Calculated properties

- triclinic O24P6TiV5 in P1: r2SCAN+U net magnetic moment μ 0.00 μ_B/atom
- monoclinic As4Ba3Ga2 in C2/c: r2SCAN+rVV10 closest Ga–As contact distance 2.50 angstrom, closest Ba–As contact distance 3.23 angstrom
- Ba3Ga2Sn7 in P2/m: DFT-r2SCAN CIE L* 81, CIE a* 0.00, CIELAB yellow-blue coordinate b* 3, C* value in CIELAB color space 3
- monoclinic NaNbS6 in Cc: DFT-r2SCAN shear modulus G 11.8 GPa, elastic modulus 30.4 GPa, Poisson's ratio 0.28, crystallographic density Dx 2.95 g/cc, incompressibility K 22.1 GPa, elastic anisotropy (universal index) 1.4
- orthorhombic Br2H2SZn in Cmc21: r2SCAN+rVV10 formation energy from the elements -0.51 eV per atom
- orthorhombic CoNbV in Imma: DFT-r2SCAN ρ × λ (worst axis) 14.9 ×10⁻¹⁶ Ω m²
- Mg4P6N12Se in I-43m: DFT-HSE06 calculated minimum vertical gap between the valence and conduction bands 6.30 eV, calculated SOC-corrected band gap 6.27 eV
- trigonal Au4Ga3Sb3 in P3m1: DFT-r2SCAN calculated SOC-corrected band gap 0.00 eV
- monoclinic Cu2Pd7Zn2 in C2/m: DFT-r2SCAN mean atoms-in-molecules (AIM) charge on Pd -0.20 e, mean atoms-in-molecules (AIM) charge on Cu 0.21 e, mean atoms-in-molecules (AIM) charge on Zn 0.49 e
- CsMnInF6 in Imma: r2SCAN+U a-axis hole mass mh,a 16 m_0
- tetragonal Ag3La2PdSn4 in P-4m2: DFT-r2SCAN hyperbolic bandwidth 0.00 eV, absorptive part ε2 of the interband dielectric function averaged from 800 to 2500 nm 29
- cubic AgCl6Cs2Ir in Fm-3m: DFT-HSE06 calculated energy gap 2.18 eV
- tetragonal Y5Zn in P4/mmm: DFT-r2SCAN incompressibility 45 GPa
- LaY3Pt8 in P3m1: DFT-r2SCAN distance between nearest platinum atoms 2.69 angstrom, closest Y–Pt contact distance 3.13 angstrom, closest La–Pt contact distance 3.19 angstrom
- IrPt4Cu3 in I4/mmm: DFT-r2SCAN DOS(EF) (with SOC) 0.54 per eV per atom, E_coh with spin-orbit coupling 4.92 eV per atom
- ZrCoRuAl in F-43m: DFT-r2SCAN closest Co–Al contact distance 2.66 angstrom, closest Ru–Al contact distance 2.66 angstrom, closest Zr–Co contact distance 2.66 angstrom